Computed values

Li4Cl3Br (C2/m, #12), -2.4% isotropic strain within the (010) plane | DFT (PBE) | computed lowest direct bandgap: 5.825 eV
tetragonal TiPbO3 (P4mm, #99) | rVV10 | computed energy gap: 1.9 eV
SnNiKO4 (Pnma, #62) | PBE+U | formation energy per atom: -1.5 eV atom⁻¹
MnAg3O3 (P4_2/mnm, #136) | r2SCAN meta-GGA | magnetic moment per atom: 0.5 μ_B/atom
NbTaLi2O6 (R3, #146), at 6 gigapascals | DFT (PBEsol) | volume per atom: 10 Å3/atom
Ru2CeCdO6 (R32, #155), at 2 gigapascals | DFT (PBEsol) | lattice constant a: 5.594 Å | lattice constant c: 12.40 Å | calculated density: 8.161 g/cm3 | average nearest-neighbor distance: 2.044 Å | avg. NN distance at the Cd site (3 neighbors): 2.199 Å
33R-SiC, -1.5% [11-20] uniaxial strain | r2SCAN meta-GGA | lattice constant c: 83.15 Å | calculated density: 3.261 g/cm3 | average nearest-neighbor distance: 1.872 Å | minimum distance from C to its nearest neighbors: 1.871 Å | d_max from C to its first coordination shell: 1.892 Å | average Poisson strain: 0.199 % [expt.: unstrained SiC (33R, R3m): a = 3.073, c = 82.94 Å; unstrained SiC (α (hexagonal), P63mc): density 3.21 g/cm³]
SnTiS2Se2, atomically thin sheet, -1% in-plane biaxial strain | DFT (PBE) | electronic density of states near the Fermi level (within about 0.2 eV): 0.150 states/eV per atom
tungstenite (WS2) (P6_3/mmc, #194) | rev-vdW-DF2 | formation energy per atom: -1.0 eV atom⁻¹ [expt.: formation enthalpy -259.41 kJ/mol, or -0.89619 eV/atom (298 K)]
Cu3NbSe2S2 (Cmm2) | r2SCAN meta-GGA | volume per atom: 22 Å3/atom
Zn5Se4Te (Imm2, #44) | PET-OMAD-S (machine-learned potential) | arithmetic mean of the Voigt and Reuss shear moduli: 26.52 GPa | Hill-averaged Young's modulus: 69.14 GPa | ν_VRH: 0.304 | aggregate compressional wave velocity VP: 4.151 km s⁻¹ | aggregate shear-wave velocity VS: 2.204 km s⁻¹ | θD from elastic constants: 256.2 K
HfSiGe2 (P-4m2, #115) | r2SCAN meta-GGA | stiffness matrix element C44: -15.59 GPa
TaK3O8 (I-42m, #121), +1.5% isotropic strain within the (001) plane | r2SCAN meta-GGA | min. optical phonon freq. at Γ (imag. as negative): 42.33 cm⁻¹ | average ε∞: 2.580 | long-wavelength refractive index n∞ averaged over polarisation directions: 1.606 | ne − no: 0.018
PdPt3GeSi3 (Pm, #6), -3% isotropic strain within the (010) plane | DFT (PBEsol) | volume per atom: 15 Å3/atom
AlZnScO4 (R3m, #160) | rigid-ion Morse (force field) | volume per atom: 11 Å3/atom
VTaTi2Si4 (Pmm2, #25) | SevenNet-0 (machine-learned potential) (remark: doubtful: it relaxed to a cell whose proportions differ from the given one's by over 8%) | volume per atom: 15 Å3/atom
TiZr2SiO8 (I-4m2, #119) | revPBE | effective mass of electrons: 1.62 m0
Mo4Cu4NaK3N8 (I-4m2, #119) | PET-OMAD-S (machine-learned potential) | volume per atom: 16 Å3/atom
AlB2-type YB2 (P6/mmm, #191) | DFT (PBE) | min. optical phonon freq. at Γ (imag. as negative): 347.0 cm⁻¹
VTaN2 (P-6m2, #187) | PET-OMAD-S (machine-learned potential) | formation energy per atom: -1.3 eV atom⁻¹
Ge3Sn (P63mc) | GFN1-xTB (tight binding) | volume per atom: 26 Å3/atom
Ga2Sc2YN5 (R3m, #160) | DFT (PBE) | orientationally averaged effective hole mass (harmonic average): 0.638 m0
SnMg2S3 (P-3m1, #164) | PET-OMat-S (machine-learned potential) | min. optical phonon freq. at Γ (imag. as negative): 68.83 cm⁻¹
SnSi2 (P6/mmm, #191) | DFT-LDA (remark: doubtful: it includes the strain energy of another functional's geometry) | relative total energy (P3m1 phase taken as zero): 227.9 meV/atom